When Rb2Pb(SeO3)2 in R-3m is calculated with r2SCAN + spin-orbit coupling, the hole-band spin splitting is 0.00 meV, the spin-splitting coefficient αVB is 0.00 eV Å, the conduction-band spin splitting is 0.00 meV and the linear spin-splitting coefficient of the conduction band is 0.00 eV Å.
When C12H34Cl2N4O2P2Pt in #2 is calculated with r2SCAN + spin-orbit coupling, the hole-band spin splitting is 0.00 meV, the spin-splitting coefficient αVB is 0.00 eV Å, the conduction-band spin splitting is 0.00 meV and the linear spin-splitting coefficient of the conduction band is 0.00 eV Å.
When TlTiO(PO4) in #52 is calculated with r2SCAN + spin-orbit coupling, the hole-band spin splitting is 0.00 meV, the spin-splitting coefficient αVB is 0.00 eV Å, the conduction-band spin splitting is 0.00 meV and the linear spin-splitting coefficient of the conduction band is 0.00 eV Å.
We ran r2SCAN + spin-orbit coupling on SrCa2Ti2O7 in #136 and found that its hole-band spin splitting is 0.00 meV, its spin-splitting coefficient αVB is 0.00 eV Å, its conduction-band spin splitting is 0.00 meV and its linear spin-splitting coefficient of the conduction band is 0.00 eV Å.
We ran r2SCAN + spin-orbit coupling on Na2AgNbS4 in I-42m and found that its hole-band spin splitting is 0.00 meV, its spin-splitting coefficient αVB is 0.08 eV Å and its conduction-band spin splitting is 0.00 meV.
We ran r2SCAN + spin-orbit coupling on RbK3Au2As2 in #6 and found that its hole-band spin splitting is 0.00 meV, its conduction-band spin splitting is 0.00 meV and its linear spin-splitting coefficient of the conduction band is 0.25 eV Å.
We ran r2SCAN + spin-orbit coupling on BaSO3 in #6 and found that its hole-band spin splitting is 0.00 meV and its conduction-band spin splitting is 1 meV.
We ran r2SCAN + spin-orbit coupling on C21H15NS2 in #2 and found that its hole-band spin splitting is 0.00 meV, its spin-splitting coefficient αVB is 0.00 eV Å, its conduction-band spin splitting is 0.00 meV and its linear spin-splitting coefficient of the conduction band is 0.00 eV Å.